Computed values

At the r²SCAN+rVV10 level, a silicon-for-arsenic substitution in tetragonal NaMgAsO4 (#82) (1 of 5 replaced) shows a theoretical maximum gap around the Fermi energy of 4.138 eV and a theoretical HOMO-LUMO energy gap ΔEHL of 0.000 eV. According to PBEsol, the (010) surface of orthorhombic intermetallic HfIrAl2 (#63) (19.1 Å slab) has a WF of 3.71 eV. At the HSE03 level, a zinc-for-vanadium substitution (12-fold site) in tetragonal vanadium boride V3B2 (#127) (1 of 18 replaced) shows a DOS near EF (about ±0.4 eV) of 0.302 states/eV per atom. At the PBEsol level, tetragonal intermetallic CrCo5Al4 (#123) shows a formation energy of -0.45 eV/atom. At the PBEsol level, the (100) surface of ThCr2Si2-type ErFe2Ge2 (I4/mmm) (5.9 Å film) (remark: doubtful) shows a mean NN distance of 2.418 Å, an extent of the slab's atomic coordinates along the surface normal of 4.335 Å and a shortest interatomic distance d_min of 2.235 Å. At the r²SCAN+rVV10 level, cubic sodium palladium hydride Na2PdH6 (#225) shows an electron effective mass m* of 0.42 mₑ. At the r²SCAN+rVV10 level, the (11-20) surface of Ti3NiS6 (R-3) (5.8 Å film) (remark: doubtful: it includes the strain energy of another functional's geometry) shows an E_surf of 0.84 J/m^2. At the MACE-MPA-0 (machine-learned potential) level, tetragonal intermetallic Mg6AgAl (#139) shows a lowest Γ-point phonon frequency excluding acoustic modes (imaginary reported as negative) of 69.26 cm⁻¹. At the rVV10 level, triclinic SnPbCd2Br4I4 (#2) (remark: doubtful: it relaxed to a cell whose proportions differ from the given one's by over 8%) shows a bulk elastic modulus of 19 GPa. According to PBEsol, YbCdSn (P-62m) has a formation energy of -0.53 eV/atom. At the r2SCAN level, a phosphorus-for-sulfur substitution in a sheet of MoSSe (1 of 12 replaced) shows a total magnetization of the cell of 1 μ_B and a maximum atom-resolved spin moment of 0.252 μ_B. According to HSE06, tetragonal intermetallic Fe2CoAl4 (#139) (remark: doubtful: the average over energy may be far from the value at the Fermi level itself, and can even change the other way) has a DOS near EF (about ±0.4 eV) of 0.280 states/eV per atom.